DFT results

Formula  Case  Method  Remark  Segregation energy to the free surface, referenced to a substitutional solute in bulk Mo, most favourable site on either fracture surface (negative favours segregation) [eV]
Sb impurity at the bcc-Mo Σ13(431)[$\bar{1}$11] STGB  Γ = 1/1.01 atoms/nm²  DFT-r2SCAN  not checked against measurements  -3.33